DFT results

- slab model of the orthorhombic Pca21 ZrO₂ (011) surface (free-standing, 8 cation layers), c as polar axis, N and F replacing O on the (+) and (−) surfaces respectively, 1 each per 38 Å² cell: r²SCAN+rVV10 (remark: the same calculation in HSE06 missed its lab check; the k-mesh can miss a band edge) ionisation energy (from the bulk band edge, polarization's positive face) 6.43 eV, ionisation energy (from the bulk band edge, polarization's negative face) 6.45 eV
- vacuum-separated HfO₂ (110) slab containing 4 cation planes and constructed from the tetragonal structure (space group P42/nmc), indices based on a 3.6 × 3.6 × 5.2 Å unit cell, bare surfaces, symmetry preserved: one-shot HSE06 on r²SCAN+rVV10 orbitals and geometries (remark: this method missed its lab check; keeps its phase only while its symmetry is held; the k-mesh can miss a band edge) ionisation energy (from the bulk band edge, mean of both faces) 9.06 eV
- slab model of the orthorhombic Pca21 Hf₀.₅Zr₀.₅O₂ (110) surface (free-standing, 8 cation layers), P ∥ c, alternating Hf/Zr planes, unpassivated: HSE06 on r²SCAN+rVV10 geometries (remark: this method missed its lab check; the k-mesh can miss a band edge) ionisation energy (from the bulk band edge, mean of both faces) 6.83 eV
- isolated slab of 7 cation layers cleaved from bulk rutile GeO₂ (P42/mnm) along the (001) plane, clean slab: HSE06 on r²SCAN+rVV10 geometries (remark: this method missed its lab check; the k-mesh can miss a band edge) ionisation energy (from the bulk band edge, mean of both faces) 8.08 eV
- a free-standing (10-10) film of 6 cation layers cut from wurtzite (P63mc) ZnO, 2×1 cell, with 1 × (3 O replaced by 2 N) on each face per 34 Å² cell: r²SCAN+rVV10 (remark: not checked against measurements; the k-mesh can miss a band edge) ionisation energy (mean of both faces) 5.08 eV, electron affinity (mean of both faces) 4.35 eV, computed band gap (counting any surface states) 0.73 eV
- freestanding AlN thin film with (100) surfaces and 9 cation layers derived from the Fm-3m rocksalt structure, clean slab: r²SCAN+rVV10 (remark: not checked against measurements; the k-mesh can miss a band edge) ionisation energy (mean of both faces) 4.91 eV, electron affinity (mean of both faces) 1.11 eV, computed band gap (counting any surface states) 3.79 eV
- 6-cation-layer free-standing (110) slab of α-PbO₂-structured TiO₂ (Pbcn), orientation given in the axes of a 4.5 × 5.5 × 4.9 Å cell, both faces clean: one-shot HSE06 on r²SCAN+rVV10 orbitals and geometries (remark: not checked against measurements; the k-mesh can miss a band edge) ionisation energy (mean of both faces) 8.19 eV